Calculated properties

When a substitutional nitrogen impurity at the sulfur site (site 1 of 3) in Pt₃S₃Se₅V [Cm, #8] (16.7% N) is calculated with PBEsol+DMFT, the largest long-lived d-shell local moment in the paramagnetic state is 0.777 Bohr magnetons and the maximum instantaneous local moment of a d shell is 1.936 Bohr magnetons.

When Ca₂Rh₂Zn [C2/c, #15] is calculated with PBEsol+DMFT, the largest long-lived d-shell local moment in the paramagnetic state is 0.080 Bohr magnetons, the maximum instantaneous local moment of a d shell is 0.978 Bohr magnetons and the quasi-particle mass in units of the bare band mass is 1.108.

We ran PBEsol+DMFT on the (100) surface of NiAsS [Pca21] (8.4 Å film) and found that its largest long-lived d-shell local moment in the paramagnetic state is 0.271 Bohr magnetons, its maximum instantaneous local moment of a d shell is 1.066 Bohr magnetons and its quasi-particle mass in units of the bare band mass is 1.381.

We ran PBEsol+DMFT on a neutral vacancy on the germanium sublattice (site 4 of 8) in FeGe₈Y₄ [Pmm2, #25] (26-atom cell) and found that its largest long-lived d-shell local moment in the paramagnetic state is 1.167 Bohr magnetons and its maximum instantaneous local moment of a d shell is 2.058 Bohr magnetons.

We ran PBEsol+DMFT on a substitutional selenium impurity at the oxygen site (site 1 of 3) in MnO₃Zn₂ [Cc, #9] (1 in 18) and found that its largest long-lived d-shell local moment in the paramagnetic state is 4.828 Bohr magnetons and its maximum instantaneous local moment of a d shell is 4.845 Bohr magnetons.

When a substitutional arsenic impurity at the germanium site in Fe₃Ge₂La [P6₃/mmc, #194] (1 in 12) is calculated with PBEsol+DMFT, the largest long-lived d-shell local moment in the paramagnetic state is 2.377 Bohr magnetons and the maximum instantaneous local moment of a d shell is 2.640 Bohr magnetons.

We ran PBEsol+DMFT on Al₂FeGa₄Y₂ [I4/mmm, #139] and found that its largest long-lived d-shell local moment in the paramagnetic state is 1.016 Bohr magnetons, its maximum instantaneous local moment of a d shell is 1.877 Bohr magnetons and its quasi-particle mass in units of the bare band mass is 1.783.

When a substitutional zirconium impurity at the yttrium site (18-fold site) in Cu₅Pd₅Y₂ [Pmmm, #47] (1 in 4) is calculated with PBEsol+DMFT, the largest long-lived d-shell local moment in the paramagnetic state is 0.010 Bohr magnetons.

We ran PBEsol+DMFT on a substitutional chromium impurity at the manganese site in B₂Fe₄MnP [Fmmm, #69] (1 in 4) and found that its largest long-lived d-shell local moment in the paramagnetic state is 1.523 Bohr magnetons and its maximum instantaneous local moment of a d shell is 2.358 Bohr magnetons.

We ran PBEsol+DMFT on a substitutional cadmium impurity at the bismuth site in Bi₂Fe [I4/mcm, #140] (1 in 16) and found that its largest long-lived d-shell local moment in the paramagnetic state is 2.092 Bohr magnetons and its maximum instantaneous local moment of a d shell is 2.454 Bohr magnetons.

When a (001)-oriented NiPt surface [I4₁/amd, #141] (9.5 Å film) is calculated with PBEsol+DMFT, the largest long-lived d-shell local moment in the paramagnetic state is 0.452 Bohr magnetons, the maximum instantaneous local moment of a d shell is 1.069 Bohr magnetons and the quasi-particle mass in units of the bare band mass is 1.740.

We ran PBEsol+DMFT on Mn₅Nb₄Zr [P4/mmm, #123] and found that its largest long-lived d-shell local moment in the paramagnetic state is 0.202 Bohr magnetons, its maximum instantaneous local moment of a d shell is 1.851 Bohr magnetons and its quasi-particle mass in units of the bare band mass is 1.288.

We ran PBEsol+DMFT on Al substituting for Mn in Na2MnSnSe4 [I-4] (1 in 4) and found that its largest long-lived d-shell local moment in the paramagnetic state is 4.794 Bohr magnetons and its maximum instantaneous local moment of a d shell is 4.816 Bohr magnetons.

We ran PBEsol+DMFT on a neutral O vacancy in Ti3InO [Cmcm] (30-atom cell) and found that its largest long-lived d-shell local moment in the paramagnetic state is 0.304 Bohr magnetons and its maximum instantaneous local moment of a d shell is 1.669 Bohr magnetons.

When FeSi2 [P4/mmm] is calculated with PBEsol+DMFT, the largest long-lived d-shell local moment in the paramagnetic state is 0.191 Bohr magnetons and the maximum instantaneous local moment of a d shell is 1.573 Bohr magnetons.

When 1T-vanadium disulfide is calculated with PBEsol+DMFT, the largest long-lived d-shell local moment in the paramagnetic state is 0.451 Bohr magnetons and the maximum instantaneous local moment of a d shell is 1.843 Bohr magnetons.

We ran PBEsol+DMFT on a substitutional oxygen impurity at the carbon site in C₆Mn₂₃ [Fm-3m, #225] (1 in 6) and found that its largest long-lived d-shell local moment in the paramagnetic state is 1.067 Bohr magnetons and its maximum instantaneous local moment of a d shell is 2.310 Bohr magnetons.

We ran PBEsol+DMFT on HfSe₄Te₂VZr [P1, #1] and found that its largest long-lived d-shell local moment in the paramagnetic state is 1.518 Bohr magnetons, its maximum instantaneous local moment of a d shell is 2.216 Bohr magnetons and its quasi-particle mass in units of the bare band mass is 2.332.

We ran PBEsol+DMFT on Pb substituting for Ge in GeCu2O4 [C2/c] (1 in 4) and found that its largest long-lived d-shell local moment in the paramagnetic state is 0.877 Bohr magnetons and its maximum instantaneous local moment of a d shell is 0.951 Bohr magnetons.

When a substitutional niobium impurity at the vanadium site in alpha-copper(II) orthovanadate (1 in 4) is calculated with PBEsol+DMFT, the largest long-lived d-shell local moment in the paramagnetic state is 0.870 Bohr magnetons and the maximum instantaneous local moment of a d shell is 0.957 Bohr magnetons.

When a 2D sheet of Cr₂PdTe₆ [P-31m, #162] (1 layer) is calculated with PBEsol+DMFT, the largest long-lived d-shell local moment in the paramagnetic state is 3.159 Bohr magnetons and the maximum instantaneous local moment of a d shell is 3.409 Bohr magnetons.

We ran PBEsol+DMFT on a (100)-oriented B₂Fe₂Gd surface [I4/mmm, #139] (3.6 Å film) and found that its largest long-lived d-shell local moment in the paramagnetic state is 1.569 Bohr magnetons, its maximum instantaneous local moment of a d shell is 2.226 Bohr magnetons and its quasi-particle mass in units of the bare band mass is 3.533.

When the (001) surface of Fe2GeO5 [Cmcm] (4.7 Å film) is calculated with PBEsol+DMFT, the largest long-lived d-shell local moment in the paramagnetic state is 4.623 Bohr magnetons and the maximum instantaneous local moment of a d shell is 4.659 Bohr magnetons.

When Hf substituting for Zr in CrTi2ZrN4 [P4/mmm] (1 in 4) is calculated with PBEsol+DMFT, the largest long-lived d-shell local moment in the paramagnetic state is 2.665 Bohr magnetons and the maximum instantaneous local moment of a d shell is 3.039 Bohr magnetons.

When Co₃Fe₄Mn [R-3m, #166] is calculated with PBEsol+DMFT, the largest long-lived d-shell local moment in the paramagnetic state is 3.286 Bohr magnetons and the maximum instantaneous local moment of a d shell is 3.512 Bohr magnetons.

We ran PBEsol+DMFT on a (10-10)-oriented Br₆Cs₂MnSr surface [P-3m1, #164] (6.7 Å film) and found that its largest long-lived d-shell local moment in the paramagnetic state is 4.879 Bohr magnetons and its maximum instantaneous local moment of a d shell is 4.891 Bohr magnetons.

When L12 Mn₃Sb is calculated with PBEsol+DMFT, the largest long-lived d-shell local moment in the paramagnetic state is 3.532 Bohr magnetons and the maximum instantaneous local moment of a d shell is 3.679 Bohr magnetons.

We ran PBEsol+DMFT on a neutral vacancy on the tantalum sublattice (site 2 of 5) in CN₅Ta₅V [P3m1, #156] (48-atom cell) and found that its largest long-lived d-shell local moment in the paramagnetic state is 0.096 Bohr magnetons and its maximum instantaneous local moment of a d shell is 1.696 Bohr magnetons.

We ran PBEsol+DMFT on L12 Pd₃V and found that its largest long-lived d-shell local moment in the paramagnetic state is 1.725 Bohr magnetons and its maximum instantaneous local moment of a d shell is 2.442 Bohr magnetons.

We ran PBEsol+DMFT on Cu substituting for Mg in Mg2GaPN4 [Pmn21] (12.5% Cu) and found that its largest long-lived d-shell local moment in the paramagnetic state is 0.930 Bohr magnetons and its maximum instantaneous local moment of a d shell is 0.980 Bohr magnetons.

We ran PBEsol+DMFT on a substitutional cobalt impurity at the iron site (next to 1 B, 4 Fe, 1 Nb and 4 Ta) in B₂Fe₂NbTa [Amm2, #38] (1 in 10) and found that its largest long-lived d-shell local moment in the paramagnetic state is 1.858 Bohr magnetons and its maximum instantaneous local moment of a d shell is 2.354 Bohr magnetons.

We ran PBEsol+DMFT on a substitutional antimony impurity at the tellurium site (3-fold site) in LaMnOTe₂ [C2/m, #12] (1 in 12) (remark: not the ground state) and found that its largest long-lived d-shell local moment in the paramagnetic state is 4.410 Bohr magnetons and its maximum instantaneous local moment of a d shell is 4.463 Bohr magnetons.